DFT results

* Ca2Rh (I4/mcm): GGA-PBEsol average DOS within approximately ±0.4 eV of the Fermi level 0.583 states/eV per atom
* YScRhNi (F-43m), neutral Sc-on-Rh antisite, 32-atom cell: r²SCAN average DOS within approximately ±0.4 eV of the Fermi level 0.657 states/eV per atom
* C15 YbNi2, neutral Yb vacancy defect, supercell size: 24 atoms: GGA-PBEsol (remark: doubtful: the average over energy may be far from the value at the Fermi level itself, and can even change the other way) average DOS within approximately ±0.4 eV of the Fermi level 4.704 states/eV per atom, degree of spin polarisation around EF -15.26 %
* IrRhZnSi (F-43m): GGA-PBEsol lowest zone-centre optic mode frequency (negative when imaginary) 162.5 1/cm